1. GaIrRuY2 in Imm2, #44, Mössbauer signal from 193Ir nuclei: r²SCAN Ir quadrupole splitting -6.10 mm/s, iridium electric field gradient (Vzz) -37.9 ×10²¹ V/m², EFG asymmetry parameter η at the Ir site 0.51
2. Dy2Co7B3 in P6/mmm: r²SCAN percent spin polarization at the Fermi level excluding 4f moments -42
3. antiperovskite Fe3SnC in Pm-3m: r2SCAN with spin–orbit coupling magnetocrystalline anisotropy coefficient -0.12 MJ/m³, magnetocrystalline anisotropy energy -0.016 meV per magnetic atom
4. Cl6IrNi in P-31c, #163, Mössbauer signal from 193Ir nuclei: r2SCAN+rVV10 Ir quadrupole splitting 0.55 mm/s, iridium electric field gradient (Vzz) 3.56 ×10²¹ V/m², EFG asymmetry parameter η at the Ir site 0.00
5. α-O2Te, fluorine replacing oxygen (F_O), at the allowed chemical potentials that minimize its formation energy: r2SCAN with HSE06 band edges midgap formation energy 0.40 eV
6. Ca2Cu4Ga3Ge in P-4m2, #115: r²SCAN elastic stiffness constant C44 20.5 GPa
7. FrS2U in P6_3/mmc, #194: r2SCAN+rVV10 magnetic moment on the uranium atom 2.55 Bohr magnetons
8. Ba2Fe2Si2C in C2/m: r²SCAN critical temperature for antiferromagnetic order 156 K, mean-field transition temperature TMF 408 K, Curie–Weiss θ -296 K
9. ClNPu in R-3m, #166: r2SCAN+rVV10 total magnetic moment per atom 1.33 Bohr magnetons per atom
10. ZnInON in Pmc21: HSE06 with spin–orbit coupling S (undoped, 600 K) -659 μV/K, S (undoped, 900 K) -437 μV/K
11. BiCs3F7 in Cm, #8: HSE computed minimum vertical gap between the valence and conduction bands 1.48 eV, computed band gap with SOC 1.38 eV
12. Na2O2Pd in Immm, #71, vanadium replacing palladium: HSE (0/−1) thermodynamic transition level above the valence band edge 2.50 eV, (0/−1) thermodynamic transition level below the conduction band edge 0.61 eV
13. EuLiPSe4 in Ama2, #40: r2SCAN+U Curie–Weiss θ -1.7 K
14. IrMoSe4 in P1: r2SCAN+rVV10 elastic stiffness constant C11 175 GPa, elastic stiffness constant C12 16.0 GPa, elastic stiffness constant C13 44.6 GPa, elastic stiffness constant C22 42.2 GPa, elastic stiffness constant C23 25.5 GPa, elastic stiffness constant C33 147 GPa
15. Ta8Mn in I4/mmm: r2SCAN with spin–orbit coupling manganese orbital moment m_orb for S ∥ a -0.047 Bohr magnetons
16. Ba3O8P2 in R-3m, #166, lithium interstitial (Li_i): r2SCAN with HSE06 band edges (remark: further charges may be stable) (+1/0) thermodynamic transition level above the valence band edge 6.24 eV, (+1/0) thermodynamic transition level below the conduction band edge 0.76 eV
17. In2La2Mg in P4/mbm, #127: r²SCAN lanthanum electric field gradient (Vzz) 7.41 ×10²¹ V/m², EFG asymmetry parameter η at the La site 0.35, abs(CQ) for La 36.9 MHz, highest zero-field quadrupole resonance frequency of the La nuclei 7.81 MHz, magnesium electric field gradient (Vzz) 1.28 ×10²¹ V/m², EFG asymmetry parameter η at the Mg site 0.00
18. KPtO2 in Cmcm: r2SCAN shifted to the HSE06 gap linear absorption coefficient (direct transitions, 589 nm) 38 per μm
19. Ca5OSn3 in I4/mcm, #140: r²SCAN elastic stiffness constant C66 23.2 GPa
20. Hf2Ni2Ir2ZnAl in P-4m2: r²SCAN iridium electric field gradient (Vzz) -0.94 ×10²¹ V/m², EFG asymmetry parameter η at the Ir site 0.82, abs(CQ) for Ir 18.6 MHz, highest zero-field quadrupole resonance frequency of the Ir nuclei 10.3 MHz
21. Ba3O7Sr4 in Immm, #71, chlorine replacing oxygen (Cl_O), lattice site 4j, frac. coords. 0.5 0 0.36, grown under conditions where the defect forms most readily: r2SCAN with HSE06 band edges (remark: further charges may be stable) midgap formation energy -0.15 eV
22. La3PtRu in Pnma, #62: r²SCAN platinum electric field gradient (Vzz) -16.8 ×10²¹ V/m², EFG asymmetry parameter η at the Pt site 0.13
23. MnRuZn2 in P4/mmm, #123: r2SCAN with spin–orbit coupling orbital moment per Mn atom (M ∥ c) 0.022 Bohr magnetons, orbital moment per Ru atom (M ∥ c) 0.024 Bohr magnetons, manganese orbital moment m_orb for S ∥ a 0.015 Bohr magnetons, ruthenium orbital moment m_orb for S ∥ a 0.030 Bohr magnetons
24. PrCuPb in P63/mmc: r²SCAN ε′(633 nm) 0.73